a-SiO2 with an OH site density of 4.1 sites/nm², reaction O-H* + HfCp(NMe2)3 → O-Hf(C5H5)(NMe2)2* + HNMe2 (HfCp(NMe2)3 = (cyclopentadienyl)tris(dimethylamido)hafnium) at a full inhibitor layer of butyltrihydroxysilane (bound by Si(nBu)(OH)3 + H* → SiC4H11O2* + H2O; 2.8 per nm²), cell footprint 1.45 nm² by r2SCAN+rVV10 (remark: an unconfirmed saddle; one patch of a glass that a learned potential made; the slab has a lower form) => Bader charge of the reacting O atom at the transition state -1.59 e, Bader charge of the reacting H atom at the transition state 0.49 e, Bader charge of the reacting Hf atom at the transition state 2.38 e, Bader charge of the reacting N atom at the transition state -1.20 e
amorphous Al2O3 with 7.2 OH per nm², carrying the product of Mo(cht)(CO)3 → Mo(cht)(CO)2* + CO, reaction Mo(cht)(CO)2* + H2 → Mo(cht)(CO)2(H2) (which leaves the surface), cell footprint 1.11 nm² by r2SCAN+rVV10 (remark: one patch of a glass that a learned potential made; the slab has a lower form) => Bader charge of the reacting O atom at the transition state -1.41 e, Bader charge of the reacting Mo atom at the transition state 1.43 e